Simulation summary

## tetragonal ZrTa3Nb4 [P4/mmm, #123]
PET-OMat-S (machine-learned potential) results
arithmetic mean of the Voigt and Reuss shear moduli: 16.31 GPa
Young's modulus (Voigt–Reuss–Hill average): 47.28 GPa
elastic stiffness coefficient c11: 179.2 GPa
elastic stiffness coefficient c12: 155.3 GPa
elastic stiffness coefficient c13: 136.6 GPa
elastic stiffness coefficient c33: 188.8 GPa

## orthorhombic Ti2Zn2Sn [Cmmm, #65]
PET-OMat-S (machine-learned potential) results
arithmetic mean of the Voigt and Reuss shear moduli: 49.53 GPa
Young's modulus (Voigt–Reuss–Hill average): 127.9 GPa
ν_VRH: 0.291
longitudinal wave velocity of the polycrystalline aggregate: 4.987 km/s
S-wave velocity of the polycrystalline material: 2.706 km/s
Debye temperature ΘD from the average sound velocity: 350.0 K

## triclinic InGa3Al2P2As4 [P1, #1]
GFN1-xTB (tight binding) results
arithmetic mean of the Voigt and Reuss shear moduli: 27.69 GPa
Young's modulus (Voigt–Reuss–Hill average): 72.49 GPa
maximum zone-centre vibrational frequency of the computational cell: 408.7 cm-1
ν_VRH: 0.309
empirically estimated Vickers hardness: 4.181 GPa
longitudinal wave velocity of the polycrystalline aggregate: 4.741 km/s

## orthorhombic Mg2Zn3Se4Te [Imm2, #44]
GGA-PBEsol results
arithmetic mean of the Voigt and Reuss shear moduli: 20.41 GPa
Young's modulus (Voigt–Reuss–Hill average): 54.39 GPa
ν_VRH: 0.332
longitudinal wave velocity of the polycrystalline aggregate: 4.215 km/s
S-wave velocity of the polycrystalline material: 2.112 km/s